Computed values

Formula & Space group & Functional & Binding energy of the lowest direct exciton [eV] & Energy of the lowest bright exciton [eV] & Refractive index at 589 nm with excitons \\
\hline
PNS$_2$Cl$_6$ & Immm & G0W0+BSE & 1.856 & 3.871 & 1.915 \\